{"compound": "SiH4 adsorbed on Si-terminated NbSi2(10-12) precovered with 5.2 I per nm²", "system": "1.53 nm² cell", "method": "rev-vdW-DF2", "remark": "a rough estimate, and no saddle", "energy to press the molecule through the layer, relative to the gas [eV]": 0.24}
{"compound": "SiH3N(CH3)2* on Si-terminated CoSi2(111) at a preadsorbed Cp coverage of 4.0 nm⁻²", "system": "A = 1.49 nm²", "method": "optB88-vdW//rev-vdW-DF2", "remark": "the layer has a lower arrangement that the search missed; a rough estimate, and no saddle", "energy to press the molecule through the layer, relative to the gas [eV]": 0.45}
{"compound": "H2 adsorbed on Mo(110) precovered with 12.5 CO per nm²", "system": "1.12 nm² cell", "method": "optB88-vdW//rev-vdW-DF2", "remark": "a rough estimate, and no saddle", "energy to press the molecule through the layer, relative to the gas [eV]": 1.20}
{"compound": "Al(N(CH3)2)3 adsorbed on Al/Sc-terminated Al3Sc(111) precovered with 2.0 acac per nm²", "system": "2.03 nm² cell, acac: acetylacetonate", "method": "rev-vdW-DF2", "remark": "a rough estimate, and no saddle; the path's top lies elsewhere", "energy to press the molecule through the layer, relative to the gas [eV]": 0.18}